Calculated properties

clean anatase TiO$_{2}$(101), Si atom (bonded to 2 H and 2 I) of intact adsorbed SiH2I2, adsorbed at a surface density of 0.86 × 10¹⁴ per cm² / PBEsol ΔSCF on r2SCAN+rVV10 geometries (remark: not checked against measurements; at best metastable, as a reacted form is lower) / E$_{B}$(Si 2p3/2) − E$_{B}$(Si 2p3/2, Si bonded to 2 H and 2 I in SiH$_{2}$I$_{2}$ gas): -0.56 eV
pristine (-111) facet of m-HfO$_{2}$, Si atom (bonded to 2 H and 2 N, and to O of the surface) of intact adsorbed SiH2(NHtBu)2, adsorbed at a surface density of 0.76 × 10¹⁴ per cm² / r2SCAN ΔSCF on r2SCAN+rVV10 geometries (remark: not checked against measurements; at best metastable, as a reacted form is lower) / core-level Si 2p3/2 binding-energy shift (relative to Si bonded to 2 H and 2 N in gaseous SiH2(NHtBu)2): 0.54 eV / initial-state part of the Si 2p3/2 shift (relative to Si bonded to 2 H and 2 N in gaseous SiH2(NHtBu)2): 1.96 eV / final-state (screening) part of the Si 2p3/2 shift (relative to Si bonded to 2 H and 2 N in gaseous SiH2(NHtBu)2): -1.42 eV
0.25 ML O(hcp)/Ru(0001)-(2×2), Si atom (bonded to H, and to O and 2 Ru of the surface) of intact adsorbed SiH2, adsorbed at a surface density of 0.99 × 10¹⁴ per cm² / PBEsol ΔSCF on r2SCAN+rVV10 geometries (remark: not checked against measurements; a bond of the surface opens) / work-function-corrected Si 2p3/2 binding energy shift vs. Si with 2 bonded H neighbours in SiH$_{2}$ vapour (Φ of the adsorbate-free surface added): -3.39 eV